compound, system, theory, remark, oxygen-17 quadrupolar coupling C_Q [MHz]
amorphous InGaZnO4 (cooled at 270 K/ps), "O atom (bonded to 2 In and 1 Ga; 3.71 Å from the defect) at interstitial H (charge +1; as a hydroxyl; nearest metals Zn at 2.2 Å, Ga at 2.4 Å, Zn at 2.6 Å, Zn at 2.7 Å and In at 2.7 Å)", LAK on r²SCAN geometries, such values missed their lab check; a learned potential made the glass, 4.55